Simulation summary

Formula, Symmetry, Theory, Atomic volume [A^3/atom]
Ta2NbAlCN3, "Pmm2, #25", DFT (PBE), 10